DFT results

AbA/BcB/CaC/AbA/BcB-stacked 5L MoS₂, sites lettered from the bottom, anions in capitals by r2SCAN+rVV10 (remark: not checked against measurements) → electrostatic potential offset of layer 5 relative to layer 4 (averaged over each layer's atoms, layers labelled from the bottom) -62.6 mV, interlayer charge transfer (electrons moving from layer 4 up to layer 5) 1.79 ×10¹² cm⁻²
5-layer stack of WS2 in AbA BcB AbA BcB CaC stacking, sites lettered from the bottom, anions in capitals by r2SCAN+rVV10 (remark: not checked against measurements) → electrostatic potential offset of layer 5 relative to layer 4 (averaged over each layer's atoms, layers labelled from the bottom) -60.9 mV, interlayer charge transfer (electrons moving from layer 4 up to layer 5) 1.71 ×10¹² cm⁻²
6-layer stack of InSe in AbbA BccB CaaC AbbA BccB CaaC stacking, sites lettered from the bottom, anions in capitals by r2SCAN+rVV10 (remark: not checked against measurements) → electrostatic potential offset of layer 5 relative to layer 4 (averaged over each layer's atoms, layers labelled from the bottom) -1.0 mV, interlayer charge transfer (electrons moving from layer 4 up to layer 5) 0.29 ×10¹² cm⁻², electrostatic potential offset of layer 6 relative to layer 5 (averaged over each layer's atoms, layers labelled from the bottom) -14.6 mV, interlayer charge transfer (electrons moving from layer 5 up to layer 6) 0.41 ×10¹² cm⁻²
5-layer stack of BN in Ab Bc Ca Ac Ca stacking, sites lettered from the bottom, anions in capitals by r2SCAN+rVV10 (remark: not checked against measurements) → electrostatic potential offset of layer 5 relative to layer 4 (averaged over each layer's atoms, layers labelled from the bottom) -26.1 mV, interlayer charge transfer (electrons moving from layer 4 up to layer 5) 0.17 ×10¹² cm⁻²
5-layer stack of WSe2 in AbA CaC AbA BcB CbC stacking, sites lettered from the bottom, anions in capitals by r2SCAN+rVV10 (remark: not checked against measurements) → electrostatic potential offset of layer 5 relative to layer 4 (averaged over each layer's atoms, layers labelled from the bottom) -8.0 mV, interlayer charge transfer (electrons moving from layer 4 up to layer 5) 0.08 ×10¹² cm⁻²